DFT results

| Compound | Space group | System | Theory | Rh vacancy formation energy with RPA correction [eV] |
|---|---|---|---|---|
| Ti₂WRh₉ | R3m, #160 | neutral Va_{Rh} | r2SCAN with the RPA's correction | 2.85 |